Computed values

The reaction MoCl5 → MoCl4* + Cl* at a full inhibitor layer of (dimethylamino)trimethylsilane (bound by SiMe3(NMe2) + H* → SiC3H9* + C2H7N; 2.5 per nm²), less one molecule per cell, on amorphous HfO2 with 6.7×10¹⁴ OH/cm² (surface cell area 1.19 nm²) was studied in HSE06-D3(BJ)//r2SCAN+rVV10 (remark: not checked against measurements; one patch of a glass that a learned potential made), where its reaction energy with the products still adsorbed, referenced to the separated reactants equals -1.34 eV.
the reaction Ir(acac)(CO)2* + O* → Ir(CH3C(O)CC(CH3)O)(CO)2* + OH* on Ir(111) (acac: acetylacetonate) was studied in optB88-vdW//rev-vdW-DF2 (remark: this method puts whole depositions too far uphill), where its reaction energy E_rxn, non-interacting separate adsorbates equals 0.22 eV.
The reaction [C6H6N]* + Ru(PhEt)(Et-chd) → [C6H6N]Ru(PhEt)* + Et-chd (Ru(PhEt)(Et-chd) = (1-ethyl-1,4-cyclohexadiene)(ethylbenzene)ruthenium) at a full inhibitor layer of aniline (bound by aniline → C6H6N* + ½ H2; 1.9 per nm²), less one molecule per cell, on bare Ru(0001) (1.57 nm² cell) was studied in r2SCAN+rVV10 (remark: not checked against measurements; a spectator ligand has slipped on or left its metal), where its reaction energy with the products still adsorbed, referenced to the separated reactants equals -1.90 eV.
Within r2SCAN on r2SCAN+rVV10 geometries, the reaction Si-C + HF → Si-F + H-C of one molecule with one Si-C bond in amorphous Si28B24N54C8H10 cell representing SiBCN with 8 at.% H (one representative site, d(Si–C) = 1.96 Å, attacked Si bound to 3 N + 1 C, leaving C to 1 B + 3 Si, ∠Si–C–X = 80°, 108°, 134°) (remark: the same calculation in r2SCAN+rVV10 missed its lab check on reaction energies; the glass is a bond-switching model; other bonds change too; this glass's gap and easiest reactions may be those of defects; the molecule splits at another bond first) is found to have an energy of reaction from the separated gas molecule and glass, negative when energetically favored of -0.47 eV.